DFT results

[PBE0-D3(BJ)/SMD//B3LYP-D4] the aqueous cleavage of the Ge-Si bond of Ge(SiH3)(OH)2-SiH3 (a cluster model of SiGe) by F⁻, 3 further explicit waters, etchant at 1 mol/L, associative path (remark: this method missed its lab check): product-complex free energy at 25 °C, referenced to the free reactants = 25.2 kJ mol⁻¹
[PBE0-D3(BJ)//ωB97X-D3(BJ)] gas-phase proton-transfer reaction TiI4 + HCOOH → Ti(HCOO)I3 + HI (remark: the same calculation in ωB97M-V missed its lab check on transition metals' reaction enthalpies): enthalpy of reaction at 298 K = 23.6 kJ mol⁻¹
[B2GP-PLYP-D3(BJ)//ωB97X-D3(BJ)] reaction CHFClI(g) + e⁻ → CHFI(g) + Cl⁻(g) (remark: not checked against measurements): thermodynamic threshold energy at 0 K = -0.18 eV
[r2SCAN-D4//ωB97X-D3(BJ)] gas-phase electron-impact dissociative ionization SbO2Br + e⁻ → O⁺ + SbOBr + 2e⁻ (remark: not checked against measurements): thermodynamic threshold energy at 0 K = 16.07 eV
[DFT (r2SCAN)] amorphous indium-zinc oxide (1:3 In:Zn), O atom (bonded to 2 In and 2 Zn; 3.23 Å from the defect) at interstitial H (charge -1; as a hydroxyl; nearest metals Zn at 2.4 Å, Zn at 2.4 Å, In at 2.5 Å, In at 2.6 Å and Zn at 3.4 Å) (remark: not checked against measurements; a learned potential made the glass; it may ionize in a larger cell; metals trap two of the electrons, and in HSE06 such forms are almost never as stable as charge +1; without the cell's charged background, about 0.2 eV higher per unit of positive charge; with the core hole its sign may differ): initial-state O 1s core-level shift (CLS) from the mean O binding energy in the defect-free film = 0.09 eV, initial-state chemical shift of the O 1s XPS binding energy from the same atom's defect-free value = 0.22 eV
[ωB97X-D3(BJ)] gas-phase reaction HfCp2Cl2 + SiF(OH)(OSiH3)2 → Hf(OSiF(OSiH3)2)Cp2Cl + HCl, second reactant: a molecular model of a silanol beside a fluoride; surface modeled: silica: new Hf–O bond length in the first product = 1.99 angstrom, Mayer's bond order for the new hafnium-oxygen bond in the first-listed product = 0.87, Hf Hirshfeld charge (first product) = 0.59 e, length of the newly formed H–Cl bond in the second product = 1.28 angstrom, H-Cl Mayer BO (bond formed, product 2) = 0.99
[RPBE] IrO2(110)-supported Ru_5 cluster (bare support), best structure from the search, no reaction with the substrate (remark: the same calculation in r2SCAN+rVV10 missed its lab check; may include a change of the surface itself; the thin slab distorts): average adatom–adatom binding energy per atom of the cluster, isolated-adatom reference (positive = attractive) = 1.31 eV, energy to remove one atom from the cluster as an isolated adatom = 1.60 eV, per-atom energy with the bulk metal as zero = 1.27 eV, Eb = (E_slab + n E_atom − E_cluster/slab)/n = 4.70 eV, binding energy relative to separate adsorbed clusters of 3 and 2 atoms (positive if bound) = 2.13 eV
[rev-vdW-DF2] CO2 adsorbed on Mo(110) precovered with 10.7 CO per nm², 1.12 nm² cell (remark: this method missed its lab check on clean surfaces; it binds differently on the clean surface): adsorption energy relative to that on the clean surface (positive = destabilized) = 1.42 eV
[r2SCAN with half a core hole] a-InGaZnO (In:Ga:Zn = 1:1:2), mean spectrum of 8 random O atoms, quenched structure 1, no defects, broadening of 1 eV, energy axis shifted so the ZnO peak matches experiment (remark: not checked against measurements; a learned potential made the glass): peak photoabsorption cross section in the single-peaked O K-edge spectrum = 0.95 Mb
[ωB97M-V//ωB97X-D3(BJ)] gas-phase dissociation RuCp(SiH3)(CO)⁻ (rearranged) → RuCp(CO) + SiH3⁻ (remark: not checked against measurements): ΔE_diss(0 K) = 3.32 eV
[r2SCAN-D4/SMD//B3LYP-D4 with no outer waters] the aqueous equilibrium [Zn(H2O)6]²⁺ + C2H3O3⁻ ⇌ [Zn(C2H3O3)(H2O)4]⁺ + 2 H2O, ligand, in any protonation state: glycolate (remark: the same calculation in ωB97M-V/SMD missed its lab check; the method's mean absolute error on like measurements is 8.8 log units): lg K for complex formation at 25 °C = 5.3
[harmonic transition-state theory on r2SCAN+rVV10//rev-vdW-DF2] reaction Ti(N(CH3)2)2(NH3)(Cp)* → Ti(N(CH3)2)2(Cp)* + NH3* on N/Ti-terminated TiN(100) (remark: the same calculation in rev-vdW-DF2 missed its lab check on barriers): decadic logarithm of the forward rate coefficient in s⁻¹ at 200 °C = 10.3, decadic logarithm of the forward rate coefficient in s⁻¹ at 300 °C = 10.5, decadic logarithm of the forward rate coefficient in s⁻¹ at 400 °C = 10.6, log10 of the site-normalized backward rate constant in s⁻¹ at unit coverages, 300 °C = 0.7
[DFT (r2SCAN)] rock-salt magnesium monoxide, F_O-B_Mg associate, charge +1, Cs symmetry, local vibrational mode: the 3rd highest of 3 (remark: its lab check passed, but had no case like this): harmonic vibrational frequency shift on substituting ¹⁰B for the defect's ¹¹B = 21.0 cm^-1
[rev-vdW-DF2//r2SCAN+rVV10] H/Si(100)-(2×1) at one H per dimer atom, reaction Si-H* + MoOF4 → Si-F* + MoHOF3, simulation cell cross-section 1.18 nm² (remark: not checked against measurements): ΔE_rxn (separated reactants → adsorbed products) = -0.20 eV, reaction energy to the fully separated products, referenced to the separated reactants = 0.19 eV, ΔE_des (gaseous product) = 0.39 eV
[CCSD(T)//PBE0-D3(BJ)] gas-phase reaction InH2F → InH + HF (remark: not checked against measurements): one-step enthalpy of the transition state relative to the reactants at 298 K = 176.4 kJ mol⁻¹
[r2SCAN ΔSCF on r2SCAN+rVV10 geometries] clean (001) face of TiSi2 in the C54 structure, Si atom (bonded to H and 3 Cl) of intact adsorbed SiHCl3, adsorption density 0.64 nm⁻² (remark: its lab check passed, but had no case like this; the thin slab distorts; the surface is metastable, as it has a lower form; at best metastable, as a reacted form is lower): binding energy Eb of the silicon 2p3/2 level with respect to the Fermi energy after calibration to one experimental line = 103.24 eV, EB(Si 2p3/2) − EB(substrate Si 2p3/2) = 4.27 eV, initial-state part of BE(Si 2p3/2) − BE(substrate Si 2p3/2) = 3.89 eV, final-state relaxation term in BE(Si 2p3/2) − BE(substrate Si 2p3/2) = 0.38 eV
[r2SCAN with HSE06 band edges + a polaron self-interaction correction] B3 aluminium arsenide, K_Al center (remark: may be too deep): ε(2-/-) − Ev = 1.60 eV, Ec − ε(2-/-) = 0.48 eV
[rev-vdW-DF2] Pt(CH3)3Cp adsorbed on Si-terminated PtSi(011) (axes b < a < c): d(C_ads–Si_surf), shortest = 2.12 angstrom, max. Pt-C bond length (adsorbate) = 2.36 angstrom, maximum C–C bond distance in the adsorbate = 1.48 angstrom
[r2SCAN on r2SCAN+rVV10 geometries] Ti in place of Hf at the 180° domain wall on (010) in polar orthorhombic (Pca21) HfO2, with the tetragonal pattern reversed and the polar layers in register, which is locally Pbca, charge 0, defect at (0, 0, 0) of the non-polar parent's cell, one defect per 53 Å² of wall (remark: not checked against measurements): binding energy of the defect to the domain wall, positive for attraction = -0.003 eV, abs(ΔE) between the two domains = 0.000 eV
[optB88-vdW//rev-vdW-DF2] decomposition of surface-bound CHCHC to surface-bound CCHC and H on Rh(111) with 4.0 coadsorbed I atoms per nm², cell cross-section 1.01 nm^2 (remark: not checked against measurements): reaction energy relative to isolated adsorbed species, without coadsorbate interactions = 0.44 eV
[r2SCAN+rVV10] hydrogen-passivated germanium (110) surface, neutral Si atom on Ge's site, periodic surface cell, 1.36 nm² (remark: this method missed its lab check): E_seg(6→surface), negative = favourable = -0.16 eV, segregation energy from the sixth atomic layer to the second atomic layer, negative if favourable = -0.01 eV, segregation energy from the sixth atomic layer to the third atomic layer, negative if favourable = 0.00 eV, segregation energy from the sixth to the fourth atomic layer, negative if favourable = 0.00 eV
[r2SCAN ΔSCF on r2SCAN+rVV10 geometries] bare RuAl(110), C atom (bonded to H and 2 C, and to Ru of the surface) of intact adsorbed Ru(EtCp)2, coverage 1.00 per nm² (remark: not checked against measurements; partly dissociated, with a bond stretched by over 18%; at best metastable, as a reacted form is lower): C 1s binding energy shift relative to C bonded to H, 2 C and Ru in gas-phase Ru(EtCp)2 (1.43, 1.43 and 2.18 Å from its heavy neighbors), with the adsorbate-free surface's work function added = -0.60 eV, initial-state part of the C 1s shift (relative to C bonded to H, 2 C and Ru in gaseous Ru(EtCp)2, 1.43, 1.43 and 2.18 Å from its heavy neighbours, after adding the adsorbate-free surface's work function) = 1.77 eV, final-state (screening) part of the C 1s shift (relative to C bonded to H, 2 C and Ru in gaseous Ru(EtCp)2, 1.43, 1.43 and 2.18 Å from its heavy neighbours, after adding the adsorbate-free surface's work function) = -2.37 eV
[ωB97M-V//ωB97X-D3(BJ)] gas-phase dissociative electron attachment e⁻ + SiH(NHtBu) → Si(NHtBu) + H⁻ (remark: not checked against measurements): thermodynamic threshold energy at 0 K = 2.50 eV
[harmonic transition-state theory on r2SCAN+rVV10//rev-vdW-DF2] the reaction SiH2I2* → SiHI2* + H* on Cu(111) (remark: the same calculation in rev-vdW-DF2 missed its lab check on barriers; the barrier may be far too high, as the path may not begin at the reactant's lowest pose; it probably has a faster way to split; only an estimate, as no saddle converged; a reactant or product has no intact minimum): log10 of the reactive uptake coefficient per gas-surface collision at T = 300 °C = 0.0
[transition-state theory with Eckart tunneling on ωB97M-V//ωB97X-D3(BJ)] gas-phase protolysis Rh(acac)3 + HCl → Rh(acac)2Cl + Hacac, Hacac: acetylacetone (enol), acac: acetylacetonate (remark: this method missed its lab check on rates): log10(k∞/k_coll) at 100 °C = -17.1, log10(k∞/k_coll) at 200 °C = -14.3, log10(k∞/k_coll) at 300 °C = -12.5, log10(k∞/k_coll) at 400 °C = -11.2
[RPBE] Σ3 [1-10] asymmetric tilt grain boundary with boundary planes (552) and (112) in bcc Ta (remark: the same calculation in r2SCAN missed its lab check; may depend on the cell's size): EGB = 1.102 J m-2
[r2SCAN-D4//ωB97X-D3(BJ)] gaseous Mo(O)Et, name: ethyloxomolybdenum (remark: not checked against measurements; a ground state's spin is unsure): adiabatic ionisation potential (AIP) for forming the rearranged cation = 7.34 eV, EA_adiab = 0.77 eV, VDE of the anion = 0.82 eV
[r2SCAN+rVV10 with HSE06 band edges] wurtzite CdSe (P63mc), Ta on Cd's site (remark: an unsure finite-size correction; such peaks were too low in GaN): free-to-bound emission peak (radiative electron capture, initial q = +3) = 0.67 eV
[r2SCAN on HSE06 geometries] sinoite (disilicon dinitride oxide), v_N-F_O associate, charge -1, spin 1/2, about C1 symmetry, nucleus: Si with 1 O at 1.66 Å, 2 N at 1.78 to 1.81 Å and 1 Si at 2.52 Å, 3.01 Å from the atom with the most spin (remark: the isotropic part lacks core polarization): isotropic HFCC of ²⁹Si = 14.9 MHz, axial spin-dipolar term b of the ²⁹Si A-tensor (A∥ = a_iso + 2b) = -10.0 MHz
[detailed balance with unit sticking on rev-vdW-DF2] cyclo-CH2CH2CH2CH2CH2 adsorption structure on Ru(10-11) (remark: this method missed its lab check on binding energies): log10 of the desorption rate constant in s⁻¹ at 200 °C = 8.9, log10 of the desorption rate constant in s⁻¹ at 300 °C = 10.1, log10 of the desorption rate constant in s⁻¹ at 400 °C = 10.9
[ωB97M-V/C-PCM//B3LYP-D4] the aqueous reaction H2SO4 + Si(OH)3(N(SiH3)2) → Si(OH)3(OS(O)2(OH)) + SiH3(NHSiH3), undissociated molecules at 1 mol/L in pure water, no explicit solvent (remark: checked against only a few measurements): ΔrG(25 °C) = -27.7 kJ mol⁻¹
[transition-state theory on optB88-vdW//r2SCAN+rVV10] amorphous SiO2 with 4.1 OH/nm², reaction O-H* + Mo(PhEt)2 → O-Mo(PhEt)(PhEt·H)* (Mo(PhEt)2 = bis(ethylbenzene)molybdenum) at a full inhibitor layer of (dimethylamino)trimethylsilane (bound by SiMe3(NMe2) + H* → SiC3H9* + C2H7N; 2.8 per nm²), supercell area 1.45 nm², p_gas = 10 Pa (remark: not checked against measurements; a spectator ligand has slipped on or left its metal; an unconfirmed saddle; one patch of a glass that a learned potential made; the product can fall back, so it assumes a further step that takes 1 s; the slab has a lower form; with estimated vibrations): log10 of the site-normalised net rate (s⁻¹) at 150 °C, parallel reactions not considered = -42.1, log10 of the site-normalised net rate (s⁻¹) at 250 °C, parallel reactions not considered = -37.0, log10 of the site-normalised net rate (s⁻¹) at 350 °C, parallel reactions not considered = -33.6